Relaxed structures from a DFT study of Zr on Y's site next to a vacancy of Y in Y2O3 (Ia-3); on the Y site with 6 O at a mean 2.28 Å and the Y site with 6 O at a mean 2.28 Å

They can include metastable forms, forms that only their symmetry keeps from distorting, and reference structures, such as a clean host or a free molecule. Many lattices were held, and may come from another functional. Learned potentials proposed many of the starting structures, and made any amorphous part.

A supercell with the defect (96 O, 62 Y and 1 Zr atoms, charge -1, net moment 1 μB), relaxed in HSE06:
159
Lattice="0 -10.6089 -10.6089 -10.6089 10.6089 0 10.6089 0 -10.6089" pbc="T T T"
O 6.804 -6.615 -20.203
O 9.684 -9.135 -19.824
O 1.391 -1.051 -19.728
Y 7.593 -5.294 -18.573
Y -2.305 0.009 -18.558
Y 5.298 -2.65 -18.213
Y 0.023 2.659 -18.205
O 9.227 -6.345 -17.424
O 3.92 -4.248 -17.381
O 1.394 1.044 -17.396
O 6.334 -6.759 -17.296
O 1.053 -3.819 -17.276
O -1.026 -1.507 -17.267
O 6.785 -3.909 -16.961
O 3.809 -1.376 -16.949
O -1.46 1.385 -16.94
Y 7.942 -7.608 -15.941
Y 0.012 -5.316 -15.909
Y 5.303 -5.301 -15.903
Y 2.664 -3.002 -15.883
Y -2.649 -2.313 -15.916
Y 0.001 -0.005 -15.903
Y 5.303 -0.001 -15.906
Y 2.635 2.3 -15.92
O 3.807 -6.689 -14.859
O -1.483 -3.936 -14.867
O 9.111 -3.922 -14.882
O -3.809 1.382 -14.867
O 1.484 -1.386 -14.846
O 6.32 -1.492 -14.573
O -1.049 3.824 -14.553
O 4.265 -3.824 -14.49
O -4.247 -1.498 -14.53
O 1.04 1.495 -14.543
O 3.927 -9.572 -14.411
O 6.684 -6.358 -14.432
O 1.383 -4.27 -14.41
O -1.377 -1.051 -14.409
O 3.913 1.041 -14.413
Y 5.302 -7.956 -13.611
Y 0 -2.661 -13.604
Y -2.307 -5.311 -13.254
Y 7.646 -0.075 -13.253
Y -3.005 0.002 -13.268
Y -2.317 5.3 -13.261
Y 3.01 -5.297 -13.245
Y 2.314 -0.021 -13.233
Y -0.005 -7.964 -12.905
Y -5.307 -2.648 -12.922
Y 5.322 -2.601 -12.853
Y -0.002 2.659 -12.928
O 1.385 -6.357 -12.103
O 6.65 -4.331 -12.078
O -3.924 -4.243 -12.116
O 3.714 -1.293 -12.141
O -6.686 -1.042 -12.097
O -1.391 1.051 -12.111
O 6.531 1.685 -12.063
O 1.365 4.274 -12.121
O 4.257 -6.787 -11.979
O -1.06 -3.813 -12
O -4.267 1.493 -11.988
O 4.265 3.804 -12.011
O -1.039 6.774 -12
O 1.039 -1.549 -11.927
O 6.999 -1.529 -11.86
O 1.492 -9.234 -11.657
O -3.821 -1.373 -11.653
O 1.469 1.38 -11.675
O -1.497 3.919 -11.658
O -1.462 -6.67 -11.637
O 3.733 -3.914 -11.536
Y 2.647 -7.606 -10.607
Y 0.01 -5.282 -10.635
Y -2.659 -2.994 -10.615
Y -7.956 -2.308 -10.61
Zr 2.686 -2.29 -10.634
Y -5.308 0.002 -10.611
Y -0.004 0.011 -10.627
Y -2.656 2.307 -10.614
Y 2.656 2.988 -10.586
Y -5.307 5.311 -10.579
Y 0.001 5.302 -10.61
Y -2.65 7.614 -10.622
Y 0.003 10.586 -10.607
Y 8.027 2.333 -10.464
O 1.524 -3.848 -9.666
O -1.498 -1.369 -9.575
O -6.799 1.38 -9.562
O -3.818 3.917 -9.552
O 1.492 6.691 -9.563
O -1.472 9.219 -9.55
O 3.619 1.523 -9.365
O 1.048 -6.747 -9.23
O -4.26 -3.785 -9.233
O 3.948 -1.83 -9.181
O -6.35 -1.488 -9.226
O 1.388 -1.058 -9.223
O -1.047 1.492 -9.232
O 1.029 3.83 -9.225
O 3.92 4.344 -9.153
O -4.239 6.781 -9.219
O -1.363 -4.245 -9.127
O -3.928 1.044 -9.122
O -6.692 4.246 -9.102
O -1.358 6.332 -9.101
O 6.867 1.281 -8.915
Y 0.008 -2.629 -8.347
Y -5.305 2.649 -8.298
Y 5.279 2.615 -8.326
Y 0.002 7.951 -8.294
Y 2.312 -5.269 -7.982
Y -7.608 -0.003 -7.955
Y -2.305 0.005 -7.963
Y 3.019 -0.02 -8.025
Y -2.984 5.299 -7.956
Y 2.31 5.308 -7.961
Y 0.023 2.641 -7.613
Y -5.316 7.946 -7.636
O -3.928 -1.031 -6.803
O 1.386 1.004 -6.808
O -1.369 4.245 -6.784
O -6.68 6.333 -6.79
O -3.916 9.541 -6.801
O 1.05 -3.8 -6.727
O -1.041 -1.492 -6.709
O -6.35 1.492 -6.678
O -4.254 3.804 -6.679
O 4.287 1.474 -6.643
O -9.104 3.943 -6.361
O 1.5 3.907 -6.35
O 3.845 -1.392 -6.332
O -1.491 1.375 -6.347
O -3.808 6.672 -6.349
Y -0.01 -5.295 -5.324
Y -2.661 -2.302 -5.319
Y 0.015 -0.009 -5.322
Y 5.31 -0.008 -5.321
Y 2.67 2.281 -5.316
Y -2.646 2.995 -5.298
Y -5.299 5.321 -5.32
Y -7.948 7.615 -5.321
O 1.49 -1.388 -4.264
O -6.808 3.934 -4.279
O -3.829 1.396 -4.219
O 1.04 1.48 -3.929
O -1.049 3.808 -3.914
O -6.353 6.798 -3.932
O -1.373 -1.051 -3.839
O -3.933 4.274 -3.827
O -9.235 6.35 -3.839
Y -5.361 2.702 -3.067
Y -0.007 -2.664 -3.007
Y 2.303 -0.004 -2.657
Y -7.626 5.314 -2.655
O -1.395 1.058 -1.467
O -9.561 9.105 -1.389
O -6.806 6.692 -1.066
Y -5.306 5.308 -0.007
